formula; space group; case; theory; remark; result
hydroxylated α-cristobalite SiO2(101) surface with a single-silanol density of 4.9 OH/nm²; -; "etch step (*CH2)(*O)2SiF + HF(g) + NH3(g) → (*O)2SiF2 + *CH3 + NH3(g) (HF breaking the Si-C back bond, with NH3 as the proton's relay; CH2 in place of one of the site's O neighbours), surface area of 1.63 nm² per cell"; r2SCAN+rVV10; -; "Si-F distance of the newly formed bond in the product 1.56 Å; C-H distance of the newly formed bond in the product 1.09 Å"
heavily nitrogen-doped 3C-SiC (F-43m) with 1.56% silicon-site substitution (7.6×10²⁰ cm⁻³); -; ordered neutral dopants, r2SCAN lattice parameters of the pristine host, site symmetry 3m, spin-orbit coupling neglected; r²SCAN; not checked against measurements; dopant scattering strength for electrons 0.00 eV from the band edge at scattering vector 1.44 Å⁻¹, as rms matrix element times cell volume 23 eV Å³
normal Ga-O bond near the interface of a-HfO2 on a-InGa3Zn2O8; -; 2.2 Å into the amorphous InGa3Zn2O8 from interface 1, total charge 0, reaction: Ga-O + H2 → Ga-H + H-O; HSE06 + transition-state theory with a kT/h prefactor; "one path at one site in one model; the bonds that change differ from those named; not checked against measurements"; "order of magnitude, log10(k/s⁻¹), of the forward rate with zero-point vibrational energy correction at 125 °C -3.3; order of magnitude, log10(k/s⁻¹), of the forward rate with zero-point vibrational energy correction at 400 °C 3.5; base-10 logarithm of the reverse rate constant (s⁻¹) including zero-point energy at 125 °C -4.1; base-10 logarithm of the reverse rate constant (s⁻¹) including zero-point energy at 400 °C 3.1"
gas-phase ion-pair formation e⁻ + SiCl2(OtBu) → SiCl2⁻ + OtBu⁺ (rearranged) + e⁻; -; -; r2SCAN-D4//ωB97X-D3(BJ); not checked against measurements; reaction threshold energy from thermochemistry at 0 K 7.81 eV
Na/1H-NbS2 monolayer with one upper-face S monovacancy (one Na atom, no substrate); -; -; rev-vdW-DF2; the same calculation in r2SCAN+rVV10 missed its lab check; "transition-state energy relative to the isolated atom, for passage through the sheet 1.63 eV; energy at the through-sheet saddle point with respect to bulk sodium 2.64 eV; energy relative to an adatom on the pristine sheet at the transition state for passing through 4.81 eV"
2H-MoTe2 (space group P63/mmc) doped with 1.6×10²¹ cm⁻³ tantalum occupying 12.5% of the molybdenum sites; -; neutral dopants periodically arranged in the layered bulk, cell fixed to the undoped r2SCAN+rVV10 one, spin-orbit interaction omitted; r2SCAN on r2SCAN+rVV10 geometries; "not checked against measurements; the sampled k-points may miss some valleys"; Fermi energy measured down from the top of the valence band in the dopant-free host with as many holes and a uniform neutralizing background 0.228 eV
Si0.75Ge0.25(001)/SiO2 interface with Si0.75Ge0.25 pseudomorphically strained to Si; -; Si dangling bond (backed by two Si and one Ge, a centre of the Pb family) near the interface, 0.9 Å into the Si0.75Ge0.25 from interface 1, total charge +1, reaction: Si-H + H in a bond of the channel → bare Si + H2; r²SCAN; "one path at one site in one model; the reactants have a lower arrangement; a lower spin state wasn't relaxed; the same calculation in HSE06 missed its lab check"; EIS relative to isolated DB⁰ + H2(g) + h⁺ at the Si0.75Ge0.25 VBM 0.21 eV
amorphous In-Zn-O with In:Zn = 1:2; -; "Zn atom (bonded to 4 O; 3.69 Å from the defect) at an O vacancy holding one H (charge -1; as H on metal; the missing O was bonded to 1 In and 3 Zn; nearest metals In at 1.9 Å, Zn at 1.9 Å, Zn at 2.3 Å, Zn at 2.4 Å and Zn at 3.6 Å)"; HSE06 on r2SCAN geometries; "such values missed their lab check; a learned potential made the glass; it may ionize in a larger cell; metals trap two of the electrons, and in HSE06 such forms are almost never as stable as charge +1"; ⁶⁷Zn NQCC (C_Q) -20.7 MHz
Hf0.5Zr0.5O2 in the tetragonal P42/nmc structure with Sr replacing 3.12% of the cations, charge-balanced by vacancies on 1.56% of the O sites; -; epitaxial constraint: polar phase (111), biaxial strain -1%, orientation of lowest energy for this phase, 1 SQS, Zr16Hf15SrO63; LDA; "not checked against measurements; the tetragonal cell is distorted, and is tetragonal only on average"; direction-averaged optical permittivity 5.31
second intermediate for Si-N bond breaking in wet etching of silicon nitride by aqueous HF2⁻ (cluster model Si(NHSiH3)2(NH2)-NH2); -; "3 further explicit waters, etchant at 1 mol/L, associative path; at this point: adduct"; B3LYP-D4/C-PCM; -; "internuclear distance of the scissile Si–N bond to the leaving group 1.997 Å; internuclear separation R(Si–F) of the new bond 1.741 Å; angle θ between the newly formed bond and the bond to the leaving group (LG) 179 degrees"
aqueous cleavage of the Si-O bond of SiF2-O in the ring SiF2O(SiH2O)2 (a cluster model of strained SiO2) by F⁻; -; 3 extra explicit H2O, [etchant] = 1 M, associative pathway; LC-ωPBE-D3(BJ)/SMD//B3LYP-D4; "this method missed its lab check; the change with temperature is unreliable"; log10 of the per-bond transition state theory rate in s⁻¹ at 80 °C in 1 M etchant 6.1
Cu; Fm-3m; Mg-O pair (Mg on Cu's site and interstitial O), 108-site supercell, 1.90 Å apart, sharing 4 host neighbours, O beside 5 Cu; r²SCAN; -; "relaxation volume change ΔV_rel on pairing -0.4 Å3; greatest distance moved by a host atom 0.20 Å; QTAIM atomic charge q(Mg) 1.56 e; shortest Mg-Cu interatomic distance 2.51 Å; Mg off-site displacement 0.15 Å; QTAIM atomic charge q(O) -1.25 e"
amorphous Si3N4 bearing 4.3 NH2 and 4.3 NH nm⁻² compared with amorphous SiO2 bearing 4.1 OH nm⁻²; -; initial uptake of Hf(NO3)4 with no inhibitor, precursor pressure at the surface 10 Pa; transition-state theory on optB88-vdW//r2SCAN+rVV10 (no better than guessing on published processes); "r2SCAN+rVV10 missed its lab check on sticking probabilities; first steps on ideal surfaces, not a film's selectivity; one patch of a glass that a learned potential made; the limits are for a further step that takes 1 s or no time; the slab has a lower form; this approach missed its lab check on selectivity; uptake on Si3N4 may be too high"; "lower bound of log10 of the Si3N4-to-SiO2 uptake-rate ratio at 150 °C 0.0; upper limit of log10 of the uptake rate on Si3N4 over that on SiO2 at 150 °C 1.5"
amorphous oxide with a metal composition of In:Ga:Zn = 4:1:1; -; "In atom (bonded to 5 O; 3.89 Å from the defect) at an O vacancy (charge 0; the missing O was bonded to 1 In, 1 Ga and 2 Zn; nearest metals Ga at 1.6 Å, In at 1.7 Å, Zn at 2.4 Å, Zn at 2.5 Å and Zn at 3.5 Å)"; r²SCAN; "such values missed their lab check, which had only other elements; a learned potential made the glass; the sign means little, as η is near 1"; "¹¹⁵In quadrupolar coupling constant C_Q -235 MHz; quadrupole asymmetry parameter η 0.97"
monoclinic O2Zr; -; Si on the Zr site, net magnetization 1 μB (q = -1), 0 μB (q = -2); HSE06; -; "double acceptor level (2−/−) above Ev 4.86 eV; double acceptor level (2−/−) below Ec 0.43 eV"
amorphous Al2O3 with 7.2 OH/nm²; -; "reaction Ru(tmm)(CO)3 → Ru(tmm)(CO)2* + CO (Ru(tmm)(CO)3 = tricarbonyl(trimethylenemethane)ruthenium) at a full inhibitor layer of (dimethylamino)trimethylsilane (bound by SiMe3(NMe2) + H* → SiC3H9* + C2H7N; 2.7 per nm²), A = 1.11 nm² per cell"; rev-vdW-DF2//r2SCAN+rVV10; "not checked against measurements; one patch of a glass that a learned potential made; the slab has a lower form"; overall reaction energy, separated reactants to separated products 2.28 eV
Si; -; C on a lattice site neighboring the H interstitial, charge-state-specific ground-state geometry; DD-r2SCAN; -; "minimum principal component of the elastic dipole tensor for q = 0 (positive = expansive) -11.6 eV; middle principal value of the elastic dipole tensor Pij at q = 0 (positive = expands the crystal) -11.6 eV; highest principal component of the elastic dipole tensor, P_max (charge state 0, positive for expansion of the host) 4.3 eV"
two-atom system of uncharged P and Au in free space; -; zero of energy at infinitely separated atoms, lowest electronic state obtained; scalar-relativistic ωB97M-V; not checked against measurements; potential energy of interaction with the atoms 2 Å apart -1.929 eV
clean Rh(111); -; C atom (bonded to 3 H and N) of intact adsorbed MeNH2, surface coverage 1.01 nm⁻²; r2SCAN ΔSCF on r2SCAN+rVV10 geometries; not checked against measurements; "core-level C 1s binding-energy shift (relative to C bonded to 3 H and N in gaseous MeNH2, after adding the adsorbate-free surface's work function) -0.74 eV; initial-state part of the C 1s shift (relative to C bonded to 3 H and N in gaseous MeNH2, after adding the adsorbate-free surface's work function) 1.81 eV; final-state (screening) part of the C 1s shift (relative to C bonded to 3 H and N in gaseous MeNH2, after adding the adsorbate-free surface's work function) -2.55 eV"
beta-N4Si3; P6_3/m, no. 176; Rh interstitial, net magnetization 2 μB (q = +1), 1 μB (q = 0); r²SCAN; -; "mass-weighted atomic displacement between the relaxed +1 and 0 charge states 3.94 amu^½ Å; largest atomic displacement between the +1 and 0 charge states 0.36 Å"
Si-rich antiphase boundary on (0 0 1) with displacement vector 1/3[0 0 1] in C11b MoSi2; -; -; RPBE; not checked against measurements; APB energy, Si-rich limit (μ_Si of elemental Si) 3.050 J m⁻²
gas-phase reaction Ni(MeCp)2 → Ni(MeCp) + MeCp; -; -; a collision-limit estimate on ωB97M(2)//PBE0-D3(BJ); not checked against measurements; "log10 of the upper-bound first-order rate constant (s⁻¹) in the high-pressure limit at 200 °C -20.5; log10 of the upper-bound first-order rate constant (s⁻¹) in the high-pressure limit at 300 °C -13.4; log10 of the upper-bound first-order rate constant (s⁻¹) in the high-pressure limit at 400 °C -8.4"
monoclinic-phase HfO2(-111) without adsorbates; -; one impact of a neutral 5 eV F atom, incident along the normal, on a line that passes 0.80 Å from O 1.2 Å below the top and 1.59 Å from Hf 1.2 Å below the top, slab at 0 K; RPBE on r2SCAN geometries; "not checked against measurements; one trajectory, not a mean"; lasting energy change (of the relaxed slab holding the F and whatever left it, at rest, over the untouched slab and the free projectile) -2.66 eV
amorphous SiBCN with 8 at.% H (Si28B24N54C8H10 model); -; reaction Si-C + H2O → Si-OH + H-C of one molecule with one Si-C bond, attack at the Si of one SiN2C2 unit, 1.81 Å bond taken as typical, leaving C attached to 2 B and 2 Si at 81°, 104° and 132° to this bond; r2SCAN+rVV10; "this method missed its lab check on reaction energies; the glass is a bond-switching model; other bonds change too; this glass's gap and easiest reactions may be those of defects; the attacked bond doesn't fully break"; overall reaction energy from the free gas molecule and guest-free glass to the product (negative if downhill) 2.16 eV